Calculated properties

According to r²SCAN+rVV10, Cmce Bi2TeO6(010) on Cmcm Ta3N5(110) has a work of separation of 1.79 J/m^2, a minimum interfacial distance of 2.03 angstrom and a potential step due to the interface dipole of -0.634 eV. According to r²SCAN+rVV10, P42/mnm NiF2(110) on Fm-3m KH(100) has a work of separation of 0.907 J/m^2, a minimum interfacial distance of 1.64 angstrom and a potential step due to the interface dipole of 2.92 eV. At the r²SCAN+rVV10 level, tetragonal Ta3B2 (111) on hexagonal Ru (10-10) shows a work of separation of 6.28 J/m^2, a minimum interfacial distance of 2.07 angstrom and a work function of Ta3B2 minus that of Ru of -0.495 eV. At the r²SCAN+rVV10 level, fcc Ag (100) on Pu2C3-type Y2C3 (100) shows a work of separation of 1.58 J/m^2, a minimum interfacial distance of 2.45 angstrom and a work function of Ag minus that of Y2C3 of 1.45 eV. At the r²SCAN+rVV10 level, tetragonal Ca4Sb2O (001) on cubic RbCl (100) shows a work of separation of 0.619 J/m^2, a minimum interfacial distance of 2.91 angstrom and a potential step due to the interface dipole of 1.87 eV. At the r²SCAN+rVV10 level, body-centered tetragonal In (101) on trigonal Ti2O (01-11) shows a work of separation of 1.97 J/m^2, a minimum interfacial distance of 2.78 angstrom and a work function of In minus that of Ti2O of 0.436 eV. At the r²SCAN+rVV10 level, delafossite PtCoO2 (01-12) on AuCu3-type TmIn3 (111) shows a work of separation of 2.47 J/m^2, a minimum interfacial distance of 2.17 angstrom and a work function of PtCoO2 minus that of TmIn3 of 0.798 eV. According to r²SCAN+rVV10, hexagonal AuSn (10-11) on trigonal BeF2 (10-11) (remark: this method failed a lab check: work of separation) has a work of separation of 0.431 J/m^2. According to r²SCAN+rVV10, fcc Cu (111) on rock-salt ThSe (100) has a work of separation of 1.85 J/m^2, a minimum interfacial distance of 2.69 angstrom and a work function of Cu minus that of ThSe of 2.28 eV. At the r²SCAN+rVV10 level, C2/m Zn2V2O7(021) on F-43m GaP(110) shows a work of separation of 0.680 J/m^2, a minimum interfacial distance of 1.65 angstrom and a potential step due to the interface dipole of 1.30 eV. At the r²SCAN+rVV10 level, cubic Ca (111) on tetragonal Ba2HfS4 (001), fit 2 (remark: this method failed a lab check: work of separation) shows a work of separation of 0.872 J/m^2. At the r²SCAN+rVV10 level, fcc Au (111) on hexagonal Ru (10-11) shows a work of separation of 3.54 J/m^2, a minimum interfacial distance of 2.68 angstrom and a work function of Au minus that of Ru of 0.239 eV. At the r²SCAN+rVV10 level, cubic LaCd (110) on hexagonal Mg (0001), fit 2 shows a work of separation of 1.45 J/m^2, a minimum interfacial distance of 2.95 angstrom and a work function of LaCd minus that of Mg of -0.645 eV. At the r²SCAN+rVV10 level, R-3m Cs2O(0001) on R-3m Ba2NF(01-12), fit 3 shows a work of separation of 0.194 J/m^2, a minimum interfacial distance of 3.98 angstrom and a potential step due to the interface dipole of -0.530 eV. According to r²SCAN+rVV10, cubic YMg (100) on orthorhombic PdP2O6 (210) (remark: this method failed a lab check: work of separation) has a work of separation of 4.41 J/m^2. At the r²SCAN+rVV10 level, P-3m1 BaMg2As2(0001) on Fm-3m KF(100), fit 2 shows a work of separation of 0.606 J/m^2, a minimum interfacial distance of 2.05 angstrom and a potential step due to the interface dipole of 3.04 eV.